First-principles data

Crystal; Symmetry; Case; Method; C-site substitutional solution enthalpy of O [eV]; Solution energy of O on the C site at saturation [eV]; Misfit volume of substitutional oxygen on the carbon sublattice [Å³]
Nb7C6; C2/m; dilute O solute; r2SCAN meta-GGA; -2.28; 1.27; -0.1
Ta2Hf4Sc2C7; R-3m, no. 166; O at infinite dilution; r2SCAN meta-GGA; -6.04; 0.71; -0.7
ordered Ta0.5Nb0.5C; P6_3/mmc, no. 194; O at infinite dilution; r2SCAN meta-GGA; -3.20; 0.66; 0.8
KC2As; Cmcm, no. 63; O at infinite dilution; r2SCAN meta-GGA; 3.31; 6.57; -1.5
TiHf5C6; C2/m, no. 12; O at infinite dilution; r2SCAN meta-GGA; -5.52; -0.23; -0.4
BaGeC; Immm, no. 71; O at infinite dilution; r2SCAN meta-GGA; 2.35; 6.84; 0.3
TaScC; R-3m, no. 166; O at infinite dilution; r2SCAN meta-GGA; -7.20; -0.38; -4.1
Al6Zr5C9; R-3m, no. 166; O at infinite dilution; r2SCAN meta-GGA; -4.10; 1.32; -1.4
Ta4W3C6; R3; dilute O solute; r2SCAN meta-GGA; -2.84; 1.08; 0.9